First-principles data

loss of one H atom from adsorbed CH₃N(C)CH₂ to the Ru(0001) surface, leaving CH₃N(C)CH* and H* | RPBE//rev-vdW-DF2 (remark: not checked against measurements) | surface reaction energy ΔE, each adsorbate in its own cell 0.07 eV
bare tungsten(110), reaction HfCp(NMe2)3 → C11H22HfN3* + H* (by C-H scission; HfCp(NMe2)3 = (cyclopentadienyl)tris(dimethylamido)hafnium) at a full inhibitor layer of ethanol (bound by EtOH → C2H5O* + ½ H2; 6.7 per nm²), less one molecule per cell,, slab cell with a surface area of 1.48 nm² | optB88-vdW//r2SCAN+rVV10 (remark: not checked against measurements; a product has no bond to the surface, and might desorb; the inhibitors move aside, over an unknown barrier; the reference layer relaxed to a lower form) | reaction energy before product desorption, relative to the separated reactants 0.39 eV
SiCl₂I(a) → SiCl₂(a) + I(a) on the Si-terminated (111) face of NiSi₂ | rev-vdW-DF2 (remark: not checked against measurements) | surface reaction energy ΔE, each adsorbate in its own cell -0.02 eV
loss of one Cl atom from adsorbed SiCl₂F to the surface, forming SiClF* and Cl*, on Si-terminated TiSi₂ (C54) (111) | optB88-vdW//rev-vdW-DF2 (remark: not checked against measurements) | surface reaction energy ΔE, each adsorbate in its own cell 0.20 eV
H transfer from Rh(acac)2* to the Rh(111) surface to give Rh(CH₃C(O)CHC(CH₂)O)(acac)* + H*, acac: acetylacetonate | rev-vdW-DF2 (remark: this method puts whole depositions too far uphill) | surface reaction energy ΔE, each adsorbate in its own cell -0.42 eV
SiCl₃OH* → SiCl₃* + OH* on Ru/Si-terminated RuSi(110) with the CsCl structure | r2SCAN+rVV10//rev-vdW-DF2 (remark: not checked against measurements) | surface reaction energy ΔE, each adsorbate in its own cell -0.27 eV
formation of 2 O* from O₂* on the Si-terminated (112) facet of tetragonal MoSi₂ initially covered by 7.3 O adatoms per nm², lateral cell area: 1.24 nm² | r2SCAN+rVV10//rev-vdW-DF2 (remark: not checked against measurements; the surface itself rearranges; the layer rearranges into a lower form than its reference; an adsorbed state may be short-lived; it may split as it lands; the layer has a lower arrangement that the search missed; may include a further rebuilding of the surface) | surface reaction energy ΔE, each adsorbate in its own cell -6.10 eV
CH₃CHO* dissociation to CH₃CO* + H* on Si-terminated IrSi(011) (cell axes ordered b < a < c) | RPBE//rev-vdW-DF2 (remark: not checked against measurements) | surface reaction energy ΔE, each adsorbate in its own cell -0.09 eV